{"formula": "LiAuC2(11-20)", "sg": "P-6m2, #187", "case": "9.4 Å thick film", "xc": "PBEsol", "surface energy [J/m2]": 0.29}
{"formula": "Nb5WCN5", "sg": "Cm, #8", "case": "neutral Nb vacancy (VNb) (site 1 of 5), 36-atom simulation cell", "xc": "HSE06", "density of states within about 0.4 eV of the Fermi level [states/eV per atom]": 0.165}
{"formula": "In5GaN4As2", "sg": "P1", "case": "P substituting for As (next to 1 Ga and 3 In), 1 in 4", "xc": "r2SCAN+rVV10", "substitution energy [eV]": -0.31}
{"formula": "Be12Pd", "sg": "I4/mmm, #139", "case": "neutral Be vacancy (VBe) (site 2 of 3), 52-atom simulation cell", "xc": "r2SCAN+SOC", "density of states within about 0.4 eV of the Fermi level [states/eV per atom]": 0.147}
{"formula": "MgBeHg6S8", "sg": "F-43m", "xc": "r²SCAN", "mean electron effective mass [m_e]": 0.10}
{"formula": "HfZr5In4", "sg": "P4/mmm, #123", "xc": "PET-OMat-S (machine-learned potential)", "bulk modulus [GPa]": 91}
{"formula": "tetradymite-type Bi2Te2Se", "xc": "vdW-DF-cx", "calculated widest gap near the Fermi level [eV]": 0.269, "calculated gap between filled and empty levels [eV]": 0.269, "experiment": "band gap = 0.3 eV"}
{"formula": "CaZn4Ge3", "sg": "P4/mmm, #123", "case": "neutral Ca vacancy (VCa), 32-atom cell, μi = μi(pure element)", "xc": "r2SCAN+D3(BJ)", "formation energy [eV]": 2.46}
{"formula": "ZrBr2", "sg": "R-3, #148", "xc": "r²SCAN", "volume [Å³/atom]": 28.3}
{"formula": "Ca2VIr3", "sg": "P63/mmc", "case": "(10-10) surface, 14.2 Å film", "xc": "PBEsol", "surface energy [J/m2]": 1.67}
{"formula": "Mg2Cd3S3Se2", "sg": "Imm2, #44", "case": "N incorporated on the S sublattice (NS) (site 2 of 3), 1 out of 9", "xc": "r²SCAN", "lattice constant a [Å]": 4.137, "lattice constant b [Å]": 4.130, "lattice constant c [Å]": 28.98, "mean distance from the doped site to its 4 nearest neighbours [Å]": 2.108, "change in volume per atom [%]": -3.224}
{"formula": "Ba2H3I", "sg": "P-3m1", "case": "neutral Ba vacancy, 24-atom cell", "xc": "WC", "calculated widest gap near the Fermi level [eV]": 2.675, "calculated gap between filled and empty levels [eV]": 2.675}
{"formula": "Li3PSO3", "sg": "Cm, #8", "xc": "PBEsol", "density [g/cm³]": 2.324, "mean distance to the nearest neighbour [Å]": 1.772, "lattice constant a [Å]": 6.699, "lattice constant b [Å]": 6.790, "lattice constant c [Å]": 5.165, "β of the conventional cell [°]": 126.7}
{"formula": "AgCr4AlS8", "sg": "F-43m, #216", "xc": "PBEsol", "remark": "not the ground state", "largest spin moment on one atom [μB]": 2.747}
{"formula": "Ba5Nb4O15", "sg": "P-3m1", "case": "Bi substituting for Nb (6-fold site), 1 in 4", "xc": "optB88-vdW", "remark": "doubtful: it includes the strain energy of another functional's geometry", "substitution energy [eV]": 7.71}
{"formula": "Mn2Fe5Co(100)", "sg": "I4mm, #107", "case": "9.8 Å thick film", "xc": "PBEsol", "net magnetic moment [μB/atom]": 2.00}